Y4BiTe3 (space group I4/mmm, tetragonal), (100) slab, 6.1 Å thick layer by DFT-PBEsol (remark: doubtful) → electronic density of states near the Fermi level (within about 0.2 eV) 0.550 states/eV per atom
Ni2Al5 (space group C2/c, monoclinic), (001) slab, 6.6 Å thick layer by DFT-HSE06 → electronic density of states near the Fermi level (within about 0.2 eV) 0.318 states/eV per atom